Calculated properties

As measured, Cu2MnAl (Fm-3m) has a density of 6.55 g/cm³ (bcc, 298 K). DFT-r2SCAN predicts that Cu2MnAl Heusler alloy (Fm-3m) has a density of 6.74 g/cm3, a formation energy with respect to competing phases of -5 meV atom⁻¹, an E_coh of 3.88 eV per atom and an electronic DOS g(EF) of 0.30 per eV per atom.

DFT-r2SCAN predicts that Fe2Pt (I4/mmm) has a density of 12.83 g/cm3, a formation energy with respect to competing phases of 51 meV atom⁻¹, an E_coh of 5.20 eV per atom and an electronic DOS g(EF) of 0.86 per eV per atom.

DFT-r2SCAN gives NdPd3Si2 (Imma) a density of 8.43 g/cm3, a formation energy with respect to competing phases of 88 meV atom⁻¹ and an electronic DOS g(EF) of 0.45 per eV per atom.

DFT-r2SCAN gives orthorhombic Nb3Be3Ga2 (Cmcm) a density of 6.89 g/cm3, a formation energy with respect to competing phases of 18 meV atom⁻¹, an E_coh of 4.91 eV per atom and an electronic DOS g(EF) of 0.28 per eV per atom.

DFT-PBEsol gives SrNb4O6 (P4/mmm) a density of 6.64 g/cm3, a formation energy with respect to competing phases of 30 meV atom⁻¹ and an electronic DOS g(EF) of 0.23 per eV per atom.

When Ta (Im-3m) is measured, the density is 16600 kg/m³ (at STP) and the cohesive energy is 186.9 kcal/mol. DFT-r2SCAN predicts that cubic elemental tantalum (Ta) (Im-3m) has a density of 16.68 g/cm3, a formation energy with respect to competing phases of 10 meV atom⁻¹, an E_coh of 7.90 eV per atom and an electronic DOS g(EF) of 1.22 per eV per atom.

In the lab, In2O3 (Ia-3) shows a density of 7.14 g/cm³ (cubic Tl2O3 type) and a cohesive energy of 4.46 eV per atom (heats of formation). r2SCAN+rVV10 predicts that bixbyite diindium trioxide (Ia-3) has a density of 7.10 g/cm3 and an E_coh of 4.68 eV per atom.

DFT-r2SCAN gives orthorhombic La3PdCu3 (Imm2) a density of 7.12 g/cm3, a formation energy with respect to competing phases of 40 meV atom⁻¹, an E_coh of 4.27 eV per atom and an electronic DOS g(EF) of 0.72 per eV per atom.

Experiment gives MoB2 (R-3m) a density of 7.12 g/cm³ (rhomb). Experiment gives MoB2 (phase not stated) a cohesive energy of 446.1 kcal/mol (derived from formation enthalpy at 298 K). r2SCAN+rVV10 gives beta-molybdenum diboride a density of 7.16 g/cm3, a formation energy with respect to competing phases of -56 meV atom⁻¹, an E_coh of 6.66 eV per atom and an electronic DOS g(EF) of 0.30 per eV per atom.

DFT-r2SCAN gives rhombohedral Fe3ZnC (R-3m) a density of 7.18 g/cm3, a formation energy with respect to competing phases of 97 meV atom⁻¹, an E_coh of 4.53 eV per atom and an electronic DOS g(EF) of 0.34 per eV per atom.

DFT-r2SCAN gives orthorhombic TiNiAs (Pnma) a density of 7.38 g/cm3, a formation energy with respect to competing phases of -36 meV atom⁻¹, an E_coh of 4.89 eV per atom and an electronic DOS g(EF) of 0.65 per eV per atom.

DFT-HSE06 predicts that triclinic MnZr7Mo8O32 (P1) has a density of 6.37 g/cm3.

As measured, TiN (Fm-3m) has a density of 5.29 g/cm³. DFT-PBEsol predicts that titanium(III) nitride (TiN) has a density of 5.53 g/cm3, a formation energy with respect to competing phases of -76 meV atom⁻¹ and an electronic DOS g(EF) of 0.40 per eV per atom.

Measurements on TiGe (orthorhombic, Pmm2) find a density of 5.86 g/cm³. DFT-r2SCAN predicts that TiGe (P213) (no spin) has a density of 6.15 g/cm3, an E_coh of 4.75 eV per atom and an electronic DOS g(EF) of 0.914 per eV per atom.

In the lab, CaSnO3 (Pnma) shows a density of 5.572 g/cm³ (perovskite type, X-ray cell volume). r2SCAN+U gives CaSnO3 (Pnma) a density of 5.55 g/cm3 and a formation energy with respect to competing phases of -24 meV atom⁻¹.

r2SCAN+rVV10 predicts that cubic Zr7MoN8 (Fm-3m) has a density of 7.48 g/cm3, a formation energy with respect to competing phases of 52 meV atom⁻¹, an E_coh of 7.20 eV per atom and an electronic DOS g(EF) of 0.31 per eV per atom.

DFT-r2SCAN predicts that monoclinic CsVTe2 (C2/c) has a density of 4.39 g/cm3, a formation energy with respect to competing phases of 32 meV atom⁻¹ and an E_coh of 3.32 eV per atom.

r2SCAN+rVV10 gives rhombohedral PbBi2Po2S2 (R-3m) a density of 8.46 g/cm3, a formation energy with respect to competing phases of 2 meV atom⁻¹ and an E_coh of 3.11 eV per atom.

DFT-r2SCAN predicts that Sc6SeS3 (P21/m) has a density of 3.76 g/cm3, a formation energy with respect to competing phases of 65 meV atom⁻¹, an E_coh of 5.15 eV per atom and an electronic DOS g(EF) of 0.47 per eV per atom.

DFT-r2SCAN predicts that hexagonal CaYIn (P63/mmc) has a density of 4.63 g/cm3, a formation energy with respect to competing phases of -9 meV atom⁻¹, an E_coh of 3.38 eV per atom and an electronic DOS g(EF) of 0.15 per eV per atom.

In the lab, MnP4 (C2/c) shows a density of 4.082 g/cm³ (monoclinic 8-layer (8L), 298 K, X-ray density). DFT-r2SCAN gives 8-manganese tetraphosphide a density of 4.12 g/cm3, a formation energy with respect to competing phases of -65 meV atom⁻¹ and an E_coh of 3.70 eV per atom.

DFT-r2SCAN predicts that orthorhombic Sr2Ag2Al (Immm) has a density of 5.10 g/cm3, a formation energy with respect to competing phases of 5 meV atom⁻¹, an E_coh of 2.87 eV per atom and an electronic DOS g(EF) of 0.47 per eV per atom.

r2SCAN+rVV10 gives monoclinic CsSc2Br6 (C2/m) a density of 3.52 g/cm3, a formation energy with respect to competing phases of 41 meV atom⁻¹ and an E_coh of 3.93 eV per atom.

DFT-r2SCAN gives monoclinic Ni2Rh3 (C2/m) a density of 11.20 g/cm3, a formation energy with respect to competing phases of 47 meV atom⁻¹ and an electronic DOS g(EF) of 1.28 per eV per atom.